Simulation summary

* InGa3TeSe3 (Cm, #8): r²SCAN+D3(BJ) mean bond length at the Ga site for 4-fold coordination 2.507 Å
* Ca6AlGa3As8 (P1, #1): DFT (r2SCAN) mean bond length at the Ga site for 4-fold coordination 2.482 Å
* Al2Ga2TeSe2S (Pm, #6): r²SCAN+D3(BJ) mean bond length at the Ga site for 4-fold coordination 2.515 Å, mean bond length at the Al site for 4-fold coordination 2.439 Å
* Cs2InGaSe4 (C2, #5): DFT (r2SCAN) mean bond length at the Ga site for 4-fold coordination 2.435 Å, mean bond length at the In site for 4-fold coordination 2.592 Å
* Sc5GaN6 (Cm, #8): DFT (r2SCAN) mean bond length at the Ga site for 4-fold coordination 2.002 Å, mean bond length at the Sc site for 4-fold coordination 2.101 Å
* InAlGaP2Sb (Cm, #8): DFT (r2SCAN) mean bond length at the Ga site for 4-fold coordination 2.493 Å, mean bond length at the Al site for 4-fold coordination 2.495 Å
* In2Al3GaP6 (P1, #1): DFT (r2SCAN) mean bond length at the Ga site for 4-fold coordination 2.373 Å
* InGa2BP3Sb (Amm2, #38): hybrid DFT (HSE06) mean bond length at the Ga site for 4-fold coordination 2.432 Å